Task: estimate the HSE06@PBE result for the (010) surface of HfZrO4 in Pc (5.0 Å film).
Answer: ionization energy 8.38 eV

Task: estimate the PW91 result for monoclinic N2OSiTi (010) in No. 9 (11.6 Å thick film).
Answer: ionization energy 5.04 eV

Q: What does PW91 give for a (0001)-oriented slab of CO2 (carbon dioxide) (roughly 8 angstroms thick)?
A: The ionization energy is 9.28 eV.

Q: What does LDA give for monoclinic GeN4Si2 (010) in No. 11 (4.4 Å thick film)?
A: The ionization energy is 6.14 eV.